First-principles data

1. 1T-TiSe2 (P-3m1): LDA lowest optical phonon frequency at Γ (imaginary shown as negative) 144.2 cm-1
2. MgB2C2 (I4/mcm): HSE06 calculated minimum direct band gap 2.043 eV
3. Ag2ZnSiS4 (Pc): HSE06 calculated energy band gap 3.0 eV [lab value: band gap = 3.28 eV (monoclinic, direct)]
4. CsCuSe (Cmcm), +2.4% uniaxial strain along [100]: r2SCAN+D4 energy difference ΔE with respect to the unstrained lattice 1.113 meV/atom, uniaxial tensile stress (negative in compression) 0.416 GPa
5. Zn₂Cu₄Si₂Se₅S₃ (P1, #1): GW (G0W0 from HSE06) calculated minimum direct band gap 2.181 eV
6. AgCsO₂ (Pmmm, #47): SevenNet-l3i5+D3(BJ) (machine-learned potential) average volume per atom 20 Å^3/atom
7. magnesiocoulsonite (V₂MgO₄), [001] axis strained uniaxially by +0.8%: r2SCAN+rVV10 (remark: not the ground state) total magnetic moment per atom 0.6 μB per atom
8. GaHgSbTe (R3m, #160): PBEsol G_VRH 21.07 GPa, Hill Young's modulus EH 54.83 GPa, elastic constant C11 74.22 GPa, elastic constant C12 29.44 GPa, elastic constant C13 29.01 GPa, elastic constant C33 91.78 GPa
9. HfZrV2Ge2 (I4mm): PET-OMAD-S (machine-learned potential) average volume per atom 16 Å^3/atom
10. GeSi₃ (P4̄m2, #115): GFN1-xTB (tight binding) average volume per atom 23 Å^3/atom
11. RhZr₃Si₃Ge₂ (P6̄2m, #189): PET-MAD-S 1.6 (machine-learned potential) lowest optical phonon frequency at Γ (imaginary shown as negative) -27.62 cm-1
12. Ti2Nb2Ru (R-3m): RPA@r2SCAN formation enthalpy -0.2 eV atom⁻¹
13. TlCaO₆Cl (P312, #149): r2SCAN+D3(BJ)-ATM CBM effective mass 0.45 m0
14. AlLuY₂O (P4/mmm, #123), at 15 GPa: optB86b-vdW average volume per atom 18 Å^3/atom
15. Sn₂Ag₂CaBa (Imm2, #44): PBEsol density of states N(E) averaged over approximately EF ± 0.2 eV 0.368 states/eV per atom, G_VRH 24.94 GPa, Hill Young's modulus EH 63.97 GPa, Poisson's ratio (Hill) 0.282, aggregate compressional wave velocity VP 3.526 km s⁻¹, polycrystalline shear wave velocity 1.942 km s⁻¹
16. Al₂GeTe (I4̄2d, #122), strained +0.75% in shear between [100] and [001]: PBEsol (remark: without LO-TO splitting) highest-frequency Γ mode without LO–TO splitting 381 cm-1
17. Mo₅W (Cmmm, #65): HSE06 (remark: doubtful: it includes the strain energy of another functional's geometry) formation enthalpy 0.0 eV atom⁻¹
18. Ge2As2Te5 (P-3m1), -2.25% uniaxial strain along [11-20]: r2SCAN+rVV10 lattice parameter a 4.104 Å, c-axis length 17.02 Å, mass density 6.332 g cm⁻³, average nearest-neighbor distance 2.866 Å, shortest center-to-vertex distance in the As coordination polyhedron 2.802 Å, maximum distance from As to its first-shell neighbors 3.013 Å [lab value: unstrained Ge2As2Te5 (trigonal, P-3m1): a = 4.084, c = 17.01 Å, density = 6.3 g/cm³ (X-ray density)]
19. HfTa2Pt2S10 (C2/m), +0.75% biaxial strain in the (100) plane: r2SCAN+D3(BJ) density of states N(E) averaged over approximately EF ± 0.4 eV 0.301 states/eV per atom, energy difference ΔE with respect to the unstrained lattice 0.982 meV/atom, average in-plane stress (σxx + σyy)/2 (tensile > 0) 0.986 GPa
20. GaInSSe (P6₃mc, #186): vdW-DF (remark: without LO-TO splitting) highest-frequency Γ mode without LO–TO splitting 279 cm-1
21. NiO (R-3m): SCAN+rVV10 total magnetic moment per atom 0.0 μB per atom
22. TiTaMnNi (F-43m), +1% biaxial strain in the (001) plane: rev-vdW-DF2 calculated energy band gap 0.0 eV
23. AlMoTi₆C₄ (P6̄m2, #187): PBEsol average volume per atom 12 Å^3/atom
24. KRhSe2 (R3m): PBEsol CBM effective mass 0.31 m0
25. AuAg₃Sr₄P₂Sb₂ (Imm2, #44): PET-OMAD-S (machine-learned potential) formation enthalpy -0.8 eV atom⁻¹
26. IrPt4 (I4/m), +2% uniaxial strain along [110]: LDA average volume per atom 15 Å^3/atom
27. InMn₂B₂ (Cmmm, #65): AM05 calculated energy band gap 0.0 eV
28. ZnMg₅O₆ (R32, #155): PET-OMat-S (machine-learned potential) directionally averaged lattice thermal conductivity κL at room temperature 20.54 W/(m K), lattice thermal conductivity κ⊥ (normal to c) at room temperature 14.97 W/(m K), lattice contribution to the c-axis thermal conductivity at room temperature 31.67 W/(m K), isotropic average of the lattice thermal conductivity tensor at room temperature in the absence of isotopic disorder 21.14 W/(m K)
29. Ag₃Cu (Pm3̄m, #221): WC (remark: without LO-TO splitting) highest-frequency Γ mode without LO–TO splitting 208 cm-1
30. HgMg₂N₂ (C2/m, #12): r2SCAN formation enthalpy -0.3 eV atom⁻¹
31. LaSr₂Ba (P4/mmm, #123): r2SCAN lowest optical phonon frequency at Γ (imaginary shown as negative) 38.73 cm-1
32. TaTlF₆ (Fm3̄m, #225): SevenNet-l3i5 (machine-learned potential) average volume per atom 26 Å^3/atom